Q: What does binary-encounter-Bethe (BEB) theory on G0W0 levels//ωB97X-D3(BJ) give for gaseous GaH(OtBu) (name: (tert-butoxo)hydridogallium) (remark: not checked against measurements)?
A: The total electron-impact ionization cross section at 8 eV is 0.0121 Å², the total electron-impact ionization cross section at 10 eV is 0.255 Å², the total electron-impact ionization cross section at 12 eV is 0.781 Å², the total electron-impact ionization cross section at 15 eV is 2.43 Å², the total electron-impact ionization cross section at 20 eV is 6.23 Å² and the total electron-impact ionization cross section at 30 eV is 11.6 Å².

Task: estimate the binary-encounter-Bethe (BEB) theory on G0W0 levels//ωB97X-D3(BJ) result for gaseous TiCl2(NH3) (name: amminedichlorotitanium) (remark: not checked against measurements).
Answer: total electron-impact ionization cross section at 8 eV 0.0903 Å², total electron-impact ionization cross section at 10 eV 0.358 Å², total electron-impact ionization cross section at 12 eV 1.09 Å², total electron-impact ionization cross section at 15 eV 3.43 Å², total electron-impact ionization cross section at 20 eV 6.76 Å² and total electron-impact ionization cross section at 30 eV 11.1 Å²

Q: What does binary-encounter-Bethe (BEB) theory on G0W0 levels//ωB97X-D3(BJ) give for gaseous InH2(OH2) (name: aquadihydridoindium) (remark: not checked against measurements)?
A: The total electron-impact ionization cross section at 8 eV is 0.229 Å², the total electron-impact ionization cross section at 10 eV is 0.693 Å², the total electron-impact ionization cross section at 12 eV is 1.38 Å², the total electron-impact ionization cross section at 15 eV is 2.45 Å², the total electron-impact ionization cross section at 20 eV is 4.03 Å² and the total electron-impact ionization cross section at 30 eV is 6.19 Å².

Q: What does binary-encounter-Bethe (BEB) theory on G0W0 levels//ωB97X-D3(BJ) give for gaseous AlMe(vinyl) (name: methyl(vinyl)aluminium) (remark: not checked against measurements)?
A: The total electron-impact ionization cross section at 8 eV is 0.118 Å², the total electron-impact ionization cross section at 10 eV is 0.524 Å², the total electron-impact ionization cross section at 12 eV is 1.33 Å², the total electron-impact ionization cross section at 15 eV is 2.92 Å², the total electron-impact ionization cross section at 20 eV is 5.82 Å² and the total electron-impact ionization cross section at 30 eV is 9.57 Å².